Calculated properties

rock-salt CaO in Fm-3m, -1.6% uniaxial strain along [111] | GLLB-SC | hole effective mass (harmonic mean over directions) 1.232 m₀
BeZnS2 in P-4m2 | DFT (LDA) | enthalpy of formation -1.03 eV per atom